{"compound": "unpassivated Si(100) reconstructed into asymmetric dimers with p(2×2) periodicity", "system": "band of the antisymmetric C-H stretch of CH3 bonded to Si (6 modes per cell) at the reacting site after the step SiMe3(NMe2) → SiMe3* + NMe2*, computational cell 1.2 nm² in area", "method": "rev-vdW-DF2", "remark": "the product may have lower forms", "mean length of the bonds involved in the stretch [Å]": 1.103}
{"compound": "atomic S adsorbed on amorphous HfO2 with 6.7 OH per nm²", "system": "coverage 0.84 per nm²", "method": "r²SCAN+rVV10", "remark": "one small patch, and a learned potential made the glass; a bond of the surface opens", "q_ads (Bader, net) [e]": -0.23, "vacuum level shift ΔE_vac due to adsorption [eV]": 0.06, "magnitude of the net Hirshfeld spin moment on the adsorbate [Bohr magnetons]": 0.00}
{"compound": "(10-10)-oriented β-phase Si₃N₄, starting from a bare surface, with 3.0 adsorbed Cl per square nanometer", "system": "reaction HCl(g) → Cl(surface) + 1/2 H2(g), periodic surface cell, 1.32 nm² in area", "method": "HSE06//r²SCAN+rVV10", "remark": "not checked against measurements; a rebuilt layer, which a real surface needn't reach", "avg. reaction energy, zero to current coverage [eV]": -2.09}
{"compound": "amorphous In-Ga-Zn oxide (In:Ga:Zn = 3:1:2)", "system": "Ga atom (bonded to 4 O at 1.83 to 1.89 Å), defect-free, quenched sample 1", "method": "DFT-r2SCAN", "remark": "such values missed their lab check; a learned potential made the glass", "⁷¹Ga quadrupole coupling C_Q (eQV_zz/h) [MHz]": -15.3, "EFG tensor asymmetry": 0.54}